DFT results

optB88-vdW on rev-vdW-DF2 geometries gives an ordered monolayer of the carboxylic acid C12H24O2 (R-COOH → RCOO* + ½ H2, R = undecyl) on bare Mo(110) (3.58 molecules per nm², 1 per cell) (remark: not checked against measurements; a carboxylate has bent over, and binds through its carbon too) a monolayer formation energy per molecule from the uncoated substrate and the vapor (negative values favorable) of -3.60 eV.
r²SCAN+rVV10 on rev-vdW-DF2 geometries predicts that an ordered monolayer of the carboxylic acid C3H6O2 (R-COOH → RCOO* + ½ H2, R = ethyl) on pristine Ru(0001) (grafting density 3.97 molecules/nm², 1 per simulation cell) (remark: not checked against measurements) has a monolayer formation energy per molecule from the uncoated substrate and the vapor (negative values favorable) of -1.59 eV and a bare-surface work function Φ0 of 5.17 eV.
BEEF-vdW on rev-vdW-DF2 geometries predicts that an ordered monolayer of the thiol C11H24S (R-SH → RS* + H*, R = undecyl, H* on a surface anion) on pristine m-HfO2(001) (grafting density 2.53 molecules/nm², 2 per simulation cell) (remark: not checked against measurements; includes a rearrangement of the surface) has a monolayer formation energy per molecule from the uncoated substrate and the vapor (negative values favorable) of -1.77 eV.
r²SCAN+rVV10 on rev-vdW-DF2 geometries gives an ordered monolayer of the thiol C12H26S (R-SH → RS* + ½ H2, R = dodecyl) on bare (100) surface of TiN (grafting density 3.2 molecules/nm², 2 per simulation cell) (remark: not checked against measurements) a monolayer formation energy per molecule from the uncoated substrate and the vapor (negative values favorable) of -2.27 eV and a bare-surface work function Φ0 of 2.79 eV.
rev-vdW-DF2 predicts that an ordered monolayer of the thiol C10H5F17S (R-SH → RS* + H*, R = 1H,1H,2H,2H-perfluorodecyl, H* on a surface anion) on bare (0001)-oriented α-Al2O3 substrate (grafting density 2.56 molecules/nm², 1 per simulation cell) (remark: not checked against measurements) has a monolayer formation energy per molecule from the uncoated substrate and the vapor (negative values favorable) of -2.34 eV and a grafting energy per unit area from the vapour onto the ungrafted surface (negative = favourable) of -6.0 eV/nm².
rev-vdW-DF2 predicts that an ordered monolayer of the alkyne C6H10 (R-C≡CH → RCC* + ½ H2, R = butyl) on pristine Cu(100) (grafting density 4.51 molecules/nm², 2 per simulation cell) (remark: not checked against measurements) has a monolayer formation energy per molecule from the uncoated substrate and the vapor (negative values favorable) of -1.32 eV, a grafting energy per unit area from the vapour onto the ungrafted surface (negative = favourable) of -6.0 eV/nm² and a bare-surface work function Φ0 of 4.81 eV.
rev-vdW-DF2 gives an ordered monolayer of the phosphonic acid C11H25O3P (R-PO(OH)2 → RPO3H* + H*, R = undecyl, H* on a surface anion) on bare (111) surface of Cu2O (grafting density 4.84 molecules/nm², 3 per simulation cell) (remark: not checked against measurements; a non-stoichiometric surface may be more stable; not every molecule is bonded to the surface; protons moved, so the layer isn't quite the equation's product; includes a rearrangement of the surface) a monolayer formation energy per molecule from the uncoated substrate and the vapor (negative values favorable) of -2.76 eV and a grafting energy per unit area from the vapour onto the ungrafted surface (negative = favourable) of -13.3 eV/nm².
rev-vdW-DF2 predicts that an ordered monolayer of the phosphonic acid C10H6F17O3P (R-PO(OH)2 → RPO3H* + H*, R = 1H,1H,2H,2H-perfluorodecyl, H* on a surface anion) on bare (101) surface of anatase TiO2 (grafting density 3.45 molecules/nm², 2 per simulation cell) (remark: not checked against measurements) has a monolayer formation energy per molecule from the uncoated substrate and the vapor (negative values favorable) of -2.79 eV and a grafting energy per unit area from the vapour onto the ungrafted surface (negative = favourable) of -9.6 eV/nm².
r²SCAN+rVV10 on rev-vdW-DF2 geometries gives an ordered monolayer of the thiol C2H6S (R-SH → RS* + ½ H2, R = ethyl) on pristine Au(111) (grafting density 4.58 molecules/nm², 1 per simulation cell) (remark: not checked against measurements; without the metal adatoms that real thiolates bind; without the herringbone reconstruction) a monolayer formation energy per molecule from the uncoated substrate and the vapor (negative values favorable) of -0.74 eV.
optB88-vdW on rev-vdW-DF2 geometries predicts that an ordered monolayer of the thiol C12H26S (R-SH → RS* + ½ H2, R = dodecyl) on pristine W(110) (grafting density 3.54 molecules/nm², 1 per simulation cell) (remark: not checked against measurements) has a monolayer formation energy per molecule from the uncoated substrate and the vapor (negative values favorable) of -3.65 eV.
r²SCAN+rVV10 on rev-vdW-DF2 geometries predicts that an ordered monolayer of the thiol C11H24S (R-SH → RS* + H*, R = undecyl, H* on a surface anion) on pristine m-WO3(001) (grafting density 1.84 molecules/nm², 1 per simulation cell) (remark: not checked against measurements; protons moved, so the layer isn't quite the equation's product) has a monolayer formation energy per molecule from the uncoated substrate and the vapor (negative values favorable) of -1.75 eV.
BEEF-vdW on rev-vdW-DF2 geometries predicts that an ordered monolayer of the silanetriol C6H7F9O3Si (O-H* + R-Si(OH)3 → O-Si(OH)2R* + H2O, R = 1H,1H,2H,2H-perfluorohexyl) on SiO2(0001) (α-quartz, 9.7 geminal SiOH/nm²) (grafting density 2.44 molecules/nm², 1 per simulation cell) (remark: not checked against measurements; the silanes aren't cross-linked) has a monolayer formation energy per molecule from the uncoated substrate and the vapor (negative values favorable) of -0.72 eV.